Computed values

* WTi3Si3Ge (Pm), ε_biax = -1.2% in the (001) plane: r2SCAN density of states within about 0.2 eV of the Fermi energy 0.424 states/eV per atom, E_strained − E_unstrained 3.180 meV/atom, average in-plane stress (σxx + σyy)/2 (tensile > 0) -2.836 GPa
* intermetallic Ag4InBi (P-6m2), under an applied pressure of 8 GPa: PBE density of states within about 0.2 eV of the Fermi energy 0.309 states/eV per atom
* GeTiO3 (Amm2): PBE hole effective mass (harmonic mean over directions) 0.766 m_0
* FeB-type TiSi, under uniaxial strain of +2.4% in the [001] direction, other dimensions fixed: PBEsol density of states within about 0.2 eV of the Fermi energy 0.328 states/eV per atom, E_strained − E_unstrained 7.786 meV/atom, applied uniaxial stress (σ > 0 for tension) 7.217 GPa
* hexagonal-diamond Ge (P6_3/mmc), initially hexagonal diamond: PET-MAD-S 1.6 (machine-learned potential) single-crystal elastic constant C44 30.93 GPa, E − E(P63/mmc) 9.50 meV/atom, Poisson's ratio νH in the Hill approximation 0.237, empirically predicted hardness HV 5.738 GPa, speed of sound (longitudinal, polycrystalline) 4.589 km s⁻¹, polycrystalline transverse sound velocity 2.694 km s⁻¹ [observed: Ge (Fd-3m): Poisson's ratio 0.28, microindentation hardness 7.644 GPa, longitudinal speed of sound 5400 m/s; Ge (cubic, Fd-3m): transverse speed of sound 3.2 km/s]
* SnSi4CGe4 (R3m), at 1 GPa: PBEsol volumetric strain -1.219 %
* SnSi2Ge3 (P3m1), ε_biax = +0.5% in the (0001) plane: r2SCAN+rVV10 V/N 24 Å^3/atom
* titanium oxide TiO2 (P3_121): HSE06 calculated band-gap energy 4.9 eV [observed: TiO2 (phase not stated): band gap 3.05 eV (above 800 K)]
* indium gallium arsenide In5GaAs6 (Cm), ε_biax = +2.4% in the (001) plane: r2SCAN maximum distance from In to its first-shell neighbors 2.704 Å, εzz (z normal to the (001) plane) -1.308 %
* hafnium zirconium oxide HfZrO4 (P2_1), ε_biax = -1.2% in the (001) plane: PBEsol electron effective mass m* 1.28 m_0
* Ag2V2O3Se3 (R3), under an applied pressure of 4 GPa: r2SCAN net magnetic moment μ 0.2 μ_B/atom
* intermetallic TaMo7 (C2/m): MACE-MPA-0 (machine-learned potential) lowest zone-centre optic mode frequency (negative when imaginary) 146.3 1/cm
* scandium indium aluminum oxide ScInAl2O6 (R3), ε_biax = +1% in the (10-10) plane: SevenNet-0 (machine-learned potential) E_strained − E_unstrained 1.782 meV/atom, average in-plane stress (σxx + σyy)/2 (tensile > 0) 2.748 GPa
* Fe3Au (Pm-3m): PBEsol (remark: without LO-TO splitting) top zone-centre optical mode 271 1/cm
* CoNiSi4 (P4/mmm), +0.75% uniaxial strain along [001]: GFN1-xTB (tight binding) V/N 14 Å^3/atom
* Mg3HgSeSTe2 (P3m1): PBEsol hole effective mass (harmonic mean over directions) 0.213 m_0
* indium gallium aluminum arsenide InGa2Al2As5 (Cm), -2% uniaxial strain parallel to [010]: PET-OMAD-S (machine-learned potential) E_strained − E_unstrained 2.820 meV/atom, applied uniaxial stress (σ > 0 for tension) -1.867 GPa
* Al2B2N3P (Pmm2), under an applied pressure of 2 GPa: rev-vdW-DF2 electron effective mass m* 0.42 m_0
* Hf2Zr5N7 (R-3m): SevenNet-0 (machine-learned potential) compression modulus 266 GPa
* BaB2S4 (Cc), ε_biax = +1.2% in the (100) plane: MACE-MPA-0 (machine-learned potential) E_strained − E_unstrained 1.073 meV/atom, average in-plane stress (σxx + σyy)/2 (tensile > 0) 0.645 GPa
* silver copper technetium chloride AgCuTcCl6 (R3): rVV10 formation energy per atom -0.7 eV/atom
* HfZr2CN2 (P-3m1): r2SCAN density of states within about 0.2 eV of the Fermi energy 0.273 states/eV per atom
* zirconium titanium nitride ZrTiN2 (P4/mmm): PBEsol density of states within about 0.2 eV of the Fermi energy 0.402 states/eV per atom, average electron speed at the Fermi level 7.548 10⁵ m/s, G_VRH 173.6 GPa, isotropic Young's modulus in the Voigt–Reuss–Hill (VRH) scheme 430.8 GPa, single-crystal elastic constant C11 502.8 GPa, single-crystal elastic constant C12 214.0 GPa
* gallium phosphide GaP: TPSS compression modulus 79 GPa [observed: bulk modulus 89.3 GPa]